formula & space group & system & functional & result \\
\hline
SrSnGeO5(1 1 0) surface & C2/c & terminated by O over Sr & DFT (r2SCAN) & O surface-atom displacement along the outward normal, referenced to the slab center -0.46 angstrom \\
RbBiSiS4 & P21/c & (001) surface, ending in Rb over S & r2SCAN+rVV10 & Rb surface-atom displacement along the outward normal, referenced to the slab center -0.19 angstrom \\
Fe3SnGe(01-12) surface & R-3m & terminated by FeGe over 2 Fe & DFT (r2SCAN) & Ge surface-atom displacement along the outward normal, referenced to the slab center 0.15 angstrom; Fe surface-atom displacement along the outward normal, referenced to the slab center -0.01 angstrom \\
KNbPdTe3(0 0 1) surface & P2_1/m & terminated by Te over Te and Nb & r2SCAN+rVV10 & Te surface-atom displacement along the outward normal, referenced to the slab center 0.32 angstrom \\